Computed values

| compound | space group | method | result |
|---|---|---|---|
| Ba6SrYb2Al6O18 | R-3m, No. 166 | r2SCAN | computed energy gap 0.2 eV |
| Mo5Si3Te3Se7S6 | Pm | r²SCAN+rVV10 | volumetric mass density 4.63 g/cm3; decomposition energy (negative if stable) 37 meV per atom; cohesive energy 4.36 eV atom⁻¹ |